With DFT-r2SCAN, we obtain for a neutral S self-interstitial (S_i) in triclinic Hg2Zn4S3Se3 (P1, #1) (24-atom supercell) a maximum host-atom displacement of 0.967 Å.
With DFT-r2SCAN, we obtain for a neutral Ti self-interstitial (Ti_i) in hexagonal Ti3InN2 (P6_3/mmc, #194) (48-atom supercell) a maximum host-atom displacement of 0.421 Å.
Calculations on neutral C in an interstitial position (C_i) in tetragonal Mg6GaSn (P4/mmm, #123) (32-atom supercell) with DFT-r2SCAN yield a maximum host-atom displacement of 0.127 Å.
Calculations on a neutral Se interstitial in K2PbZrSe4 (P2/m) (32-atom cell) with DFT-r2SCAN yield a maximum host-atom displacement of 1.288 Å.
With DFT-r2SCAN, we obtain for a neutral As self-interstitial (As_i) in hexagonal TiNbCAs (P6_3mc, #186) (32-atom supercell) a maximum host-atom displacement of 0.403 Å.
Calculations on a neutral S interstitial in CuBiHfS4 (Imma) (28-atom cell) with DFT-r2SCAN yield a maximum host-atom displacement of 0.925 Å.
Calculations on a neutral Ar interstitial in CaAlAsO (P63mc) (32-atom cell) with DFT-r2SCAN yield a maximum host-atom displacement of 0.267 Å.
Calculations on a neutral Se self-interstitial (Se_i) in monoclinic TaSn2S4Se2 (C2/m, #12) (27-atom supercell) with r2SCAN+D3(BJ) yield a maximum host-atom displacement of 0.761 Å.
With DFT-r2SCAN, we obtain for a neutral C self-interstitial (C_i) in monoclinic ordered Sn0.5Si2Ge1.5C (Cm, #8) (30-atom supercell) a maximum host-atom displacement of 0.964 Å.
Calculations on neutral H in an interstitial position (H_i) in hexagonal Mg14YSn (P-6m2, #187) (32-atom supercell) with DFT-r2SCAN yield a maximum host-atom displacement of 0.091 Å.
With DFT-PBEsol, we obtain for neutral Cu in an interstitial position (Cu_i) in tetragonal ordered Ga0.2Al0.8Sb (I-4, #82) (30-atom supercell) a maximum host-atom displacement of 0.023 Å.
Calculations on neutral C in an interstitial position (C_i) in rhombohedral Fe3CoSi4 (R3, #146) (32-atom supercell) with DFT-PBEsol yield a maximum host-atom displacement of 0.177 Å.
With DFT-r2SCAN, we obtain for neutral Li in an interstitial position (Li_i) in trigonal ordered Mg0.125Zn0.875S0.5Se0.5 (P3m1, #156) (48-atom supercell) a maximum host-atom displacement of 0.207 Å.
Calculations on a neutral Pd self-interstitial (Pd_i) in tetragonal MgPd7Te2 (I4/mmm, #139) (30-atom supercell) with DFT-r2SCAN yield a maximum host-atom displacement of 0.202 Å.
With DFT-r2SCAN, we obtain for neutral O in an interstitial position (O_i) in orthorhombic ordered Mg0.5Hg0.5Se (Pmn2_1, #31) (32-atom supercell) a maximum host-atom displacement of 0.779 Å.
Calculations on a neutral Sn self-interstitial (Sn_i) in monoclinic SnCl2 (C2/m, #12) (27-atom supercell) with r2SCAN+rVV10 yield a maximum host-atom displacement of 1.448 Å.
Calculations on neutral Li in an interstitial position (Li_i) in monoclinic LaBrI2 (P2_1/m, #11) (32-atom supercell) with DFT-r2SCAN yield a maximum host-atom displacement of 0.125 Å.
Calculations on neutral H in an interstitial position (H_i) in monoclinic RbEuAsS3 (P2_1/c, #14) (24-atom supercell) with DFT-PBEsol yield a maximum host-atom displacement of 0.389 Å.
Calculations on neutral O in an interstitial position (O_i) in tetragonal UPS (P4/nmm, #129) (24-atom supercell) with DFT-PBEsol yield a maximum host-atom displacement of 0.507 Å.
With DFT-r2SCAN, we obtain for a neutral Te self-interstitial (Te_i) in orthorhombic LaAuSTe (Pbcm, #57) (32-atom supercell) a maximum host-atom displacement of 2.590 Å.
Calculations on a neutral K self-interstitial (K_i) in monoclinic K2ZrF6 (C2/c, #15) (54-atom supercell) with DFT-HSE06 yield a maximum host-atom displacement of 0.908 Å.
With DFT-r2SCAN, we obtain for a neutral O self-interstitial (O_i) in trigonal Ba3Ti2SnO9 (P-3m1, #164) (30-atom supercell) a maximum host-atom displacement of 0.820 Å.
With DFT-HSE06, we obtain for a neutral F self-interstitial (F_i) in orthorhombic CaF2 (48-atom supercell) a maximum host-atom displacement of 0.925 Å.
With DFT-r2SCAN, we obtain for a neutral F interstitial in ferroelectric LiNbO3 (R3c) (40-atom cell) a maximum host-atom displacement of 2.563 Å.